DFT results

Fe6Al2C [P4/mmm] by r2SCAN → ΔEf -0.08 eV/atom
SrP2O6 (strontium metaphosphate) [P-1] by r2SCAN → ΔEf -2.70 eV/atom [experiment: SrP2O6 (phase not stated): formation enthalpy = -587.5 kcal/mol (derived from vapour pressure data, Knudsen effusion)]
AgCl4F [C2/c] by r2SCAN+rVV10 → ΔEf -0.45 eV/atom
YAg3Zn8 [P3m1] by r2SCAN → ΔEf -0.14 eV/atom
La4CeTh3N8 [R-3m] by r2SCAN → ΔEf -1.68 eV/atom
Au3In2Bi2 [C2/m] by r2SCAN+rVV10 → ΔEf -0.05 eV/atom
YbV4O8 [P21/c] by r2SCAN+U → ΔEf -2.75 eV/atom
NiCu5Al6 [Cmmm] by r2SCAN → ΔEf -0.28 eV/atom
Tc3Ir [P63/mmc] by r2SCAN → ΔEf -0.25 eV/atom
Ag10In3 [P63/m] by r2SCAN → ΔEf -0.05 eV/atom
Ti3Ta4W2 [P-1] by r2SCAN → ΔEf 0.00 eV/atom
La2Rh3 [Fdd2] by r2SCAN → ΔEf -0.66 eV/atom
CuAuAl2O4 [P-6m2] by r2SCAN → ΔEf -2.18 eV/atom
LaYNpO6 [P-31c] by r2SCAN → ΔEf -3.49 eV/atom
Ba2SeICl [P3m1] by r2SCAN+rVV10 → ΔEf -2.40 eV/atom
Ca3UPu2N6 [C2/m] by r2SCAN → ΔEf -1.53 eV/atom
Mo5NiIr4 [P4/mmm] by r2SCAN → ΔEf -0.22 eV/atom
NaMnRhSe3 [Cmcm] by r2SCAN → ΔEf -0.79 eV/atom
SrIrGa2 [P63/mmc] by r2SCAN → ΔEf -0.61 eV/atom
Ta3Nb4 [I4/mmm] by r2SCAN → ΔEf 0.00 eV/atom
Cs3NpF6 [C2/m] by r2SCAN → ΔEf -3.39 eV/atom
Ti4Rh7Ge6 [Im-3m] by r2SCAN → ΔEf -0.73 eV/atom
Sc2NiAs [Amm2] by r2SCAN → ΔEf -0.99 eV/atom
RbBiVI6 [P312] by r2SCAN+U+rVV10 → ΔEf -0.83 eV/atom
MnNi4Zn7 [P-1] by r2SCAN → ΔEf -0.13 eV/atom
NiRhPt2 [Cmmm] by r2SCAN → ΔEf -0.09 eV/atom
ScCr2Ga4 [I4/mmm] by r2SCAN → ΔEf -0.31 eV/atom
C10H17ON [P1] by r2SCAN+rVV10 → ΔEf -0.19 eV/atom
V3O(PO4)3 [P21/m] by r2SCAN+U → ΔEf -2.46 eV/atom
Sr3LaSe4 [Cmmm] by r2SCAN+rVV10 → ΔEf -2.32 eV/atom
Ca2Zn2Ge [C2/m] by r2SCAN → ΔEf -0.46 eV/atom
Cs3AcSc2Te6 [C2/m] by r2SCAN+rVV10 → ΔEf -1.55 eV/atom